First-principles data

crystal & space group & case & method & remark & initial-state O 1s core-level shift ΔE$_B$ with respect to the perfect crystal for the atom at 4.0 Å from the defect centre [eV] \\
\hline
monoclinic hafnia & P2$_1$/c & complex formed by hydrogen in an interstitial position and lanthanum on the hafnium site, charge -2 & r2SCAN & such values missed their lab check & -0.53 \\